When Al at the Σ11 (113)[1-10] symmetric tilt grain boundary of fcc Rh (one solute per 0.84 nm² of GB, occupying the most loosely packed Rh site) is calculated with r2SCAN (remark: this method missed its lab check), the segregation energy relative to a substitutional site in bulk Rh (negative = favorable segregation) is 0.02 eV.
We ran r2SCAN on interfacial Si in the Rh(111)/bcc-Ta(110) coincidence-lattice supercell (substituting on the most open Rh site, one solute atom per 0.75 nm², matched at 6:5 surface cells, rotated by 19.5°, Ta strained by -0.4% and -2.4%) (remark: not checked against measurements; an idealized interface, with no sites tried inside the Ta) and found that its segregation energy relative to a substitutional site in bulk Rh (negative = favorable segregation) is 0.30 eV.
We ran RPBE on Si at the Rh(111)/α-Al<sub>2</sub>O<sub>3</sub>(0001) coincidence interface with Al-terminated α-Al<sub>2</sub>O<sub>3</sub> (A = 0.75 nm² per solute, coincidence lattice of 3:1 surface meshes, azimuthal rotation 30°, Al<sub>2</sub>O<sub>3</sub> strained by -2.2% and -2.2%) (remark: not checked against measurements; an idealized interface, with no sites tried inside the Al2O3; the cell's two interfaces act on each other across the thin layer) and found that its E<sub>seg</sub> at the most favorable segregation site, relative to a substitutional site in bulk Rh (negative if bound) is -0.40 eV.
We ran PBEsol on fluorine at the coincidence-lattice interface of rhodium (111) with the titanium-terminated (111) face of TiN (A = 1.00 nm² per solute, coincidence lattice of 16:13 surface meshes, azimuthal rotation 13.9°, TiN strained by -0.4% and -0.4%) (remark: not checked against measurements; an idealized interface, with no sites tried inside the TiN) and found that its E<sub>seg</sub> at the most favorable segregation site, relative to a substitutional site in bulk Rh (negative if bound) is -2.32 eV.
When Mn at the coincidence interface of Rh(111) with β-Si3N4(0001) (substituting for Rh 1.1 Å from the interface plane, one solute atom per 1.56 nm², matched at 25:3 surface cells, rotated by 30°, Si3N4 strained by 2% and 2%) is calculated with r2SCAN (remark: not checked against measurements; an idealized interface, with no sites tried inside the Si3N4), the segregation energy relative to a substitutional site in bulk Rh (negative = favorable segregation) is -0.32 eV.
When Cl at the coincidence interface of Rh(111) with Si-terminated 3C-SiC(111) (one solute atom per 0.75 nm², matched at 4:3 surface cells, rotated by 30°, SiC strained by 0.7% and 0.7%) is calculated with r2SCAN (remark: not checked against measurements; an idealized interface, with no sites tried inside the SiC), the E<sub>seg</sub> at the most favorable segregation site, relative to a substitutional site in bulk Rh (negative if bound) is -1.13 eV.
We ran r2SCAN on Mg at the coincidence interface of Rh(111) with O-terminated α-quartz SiO2(0001) (substituting on the most open Rh site, one solute atom per 0.81 nm², matched at 13:4 surface cells, rotated by 13.9°, SiO2 strained by -1.5% and -1.5%) (remark: not checked against measurements; an idealized interface, with no sites tried inside the SiO2; a lower, rearranged form isn't counted; the solute relaxes over 1 Å off that site) and found that its segregation energy relative to a substitutional site in bulk Rh (negative = favorable segregation) is -1.70 eV.